DFT results

α-cristobalite SiO2(101) with 4.9 single silanols per nm², N atom (in C6H19AlN3; bonded to 2 C and Al; accepting an H bond from O) of reacted Al(NMe2)3 (turned into C6H19AlN3 (with H from the slab, on O)), coverage 0.61 per nm² by r2SCAN+rVV10 (remark: other products may be lower) -> bond distance R(N–C) 1.46 Å, bond distance R(N–Al) 1.86 Å, H···acceptor distance of the hydrogen bond accepted from O 1.54 Å, vertical distance above the highest heavy atom of the adsorbate-free surface 1.7 Å
hydroxylated α-Al₂O₃(0001) (15.3 bridging OH/nm²), N atom (in C8H24N4Ta; bonded to 2 C and Ta; accepting an H bond from O; one of 4 alike) of the adsorbed product of the step O-H* + Ta(NMe2)5 → O-Ta(NMe2)4* + HNMe2, adsorbate coverage of 0.73 per nm² by r2SCAN+rVV10 (remark: the product may have lower forms) -> bond distance R(N–C) 1.46 Å, bond distance R(N–Ta) 2.13 Å, H···acceptor distance of the hydrogen bond accepted from O 1.80 Å, vertical distance above the highest heavy atom of the adsorbate-free surface 2.6 Å
4H-SiC(0001):OH (all top Si atoms singly terminated), N atom (in C8H25HfN4; bonded to 2 C and Hf; accepting an H bond from O; one of 2 alike) of reacted Hf(NMe2)4 (turned into C8H25HfN4 (with H from the slab, on O)), adsorbate coverage of 1.02 per nm² by r2SCAN+rVV10 (remark: an idealized termination; other products may be lower) -> bond distance R(N–C) 1.46 Å, bond distance R(N–Hf) 2.08 Å, H···acceptor distance of the hydrogen bond accepted from O 1.93 Å, vertical distance above the highest heavy atom of the adsorbate-free surface 2.4 Å
monoclinic HfO₂(1̄11) hydroxylated to 2.3 bridged and 2.3 terminal OH groups/nm², N atom (in C7H11HfN; bonded to 2 C and Hf, and to Hf of the surface) of the adsorbed product of the step O-H* + O-Hf(C5H5)(NMe2)2* → (O)2Hf(C5H5)(NMe2)* + HNMe2 (earlier: HfCp(NMe2)3 binds at O-H and loses NMe2 as HNMe2), adsorbate coverage of 0.76 per nm² by r2SCAN+rVV10 (remark: the product may have lower forms) -> bond distance R(N–C) 1.47 Å, bond distance R(N–Hf) 2.27 Å, interatomic distance of the N-Hf bond (adsorbate to substrate) 2.33 Å, vertical distance above the highest heavy atom of the adsorbate-free surface 0.7 Å
β-Si₃N₄(101̄0) surface with 4.5 NH₂ and 4.5 NH groups per nm², N atom (in C6H18HfN3; bonded to 2 C and Hf; one of 3 alike) of the adsorbed product of the step N-H* + Hf(NMe2)4 → N-Hf(NMe2)3* + HNMe2, adsorbate coverage of 0.76 per nm² by r2SCAN+rVV10 (remark: the product may have lower forms) -> bond distance R(N–C) 1.45 Å, bond distance R(N–Hf) 2.08 Å, vertical distance above the highest heavy atom of the adsorbate-free surface 1.1 Å
bare TiN(100), N atom (bonded to 2 C and Si) of intact adsorbed SiH(NMe2)3, coverage 0.86 per nm² by r2SCAN+rVV10 -> bond distance R(N–C) 1.45 Å, bond distance R(N–Si) 1.75 Å, vertical distance above the highest heavy atom of the adsorbate-free surface 3.4 Å
amorphous InGaZnO₄ with 6.9 OH groups/nm², N atom (bonded to 2 C and Si, and to Zn of the surface) of intact adsorbed SiMe2(NMe2)2, adsorbate coverage of 0.86 per nm² by r2SCAN+rVV10 (remark: one small patch, and a learned potential made the glass; the surface is metastable, as it has a lower form; a bond of the surface opens) -> bond distance R(N–C) 1.49 Å, bond distance R(N–Si) 1.82 Å, interatomic distance of the N-Zn bond (adsorbate to substrate) 2.13 Å, vertical distance above the highest heavy atom of the adsorbate-free surface 0.7 Å
adsorbate-free Rh (111) facet, N atom (bonded to 2 C and Ta; one of 2 alike) of intact adsorbed Ta(NMe2)5, adsorbate coverage of 1.01 per nm² by r2SCAN+rVV10 (remark: at best metastable, as a reacted form is lower) -> bond distance R(N–C) 1.45 Å, bond distance R(N–Ta) 2.07 Å, vertical distance above the highest heavy atom of the adsorbate-free surface 4.5 Å